Crystal  Symmetry  Theory  Result
Mo3CoPt2Si3  P3m1  PBE  density 9.416 g/cm³; avg. NN distance rNN 2.467 angstrom; lattice constant a 3.938 angstrom; lattice parameter c 10.78 angstrom; ⟨dNN⟩ (Co site, 8-fold coordination) 2.400 angstrom
TiHf2NbSe8  Cmm2, #35  PBEsol  formation energy per atom -0.98 eV atom⁻¹